Simulation summary

An O atom (bonded to 1 In, 1 Ga and 1 Zn; 3.24 Å from the defect) at an O vacancy (charge 0; the missing O was bonded to 2 In and 2 Zn; nearest metals In at 1.6 Å, In at 1.9 Å, Zn at 2.4 Å, Zn at 3.1 Å and Ga at 3.6 Å) in low-density a-InGaZnO<sub>4</sub> (ρ = 5.53 g/cm³) was studied in LAK on r2SCAN geometries (remark: such values missed their lab check; a learned potential made the glass; the sign means little, as η is near 1), where its quadrupole coupling C_Q of ¹⁷O equals -3.57 MHz.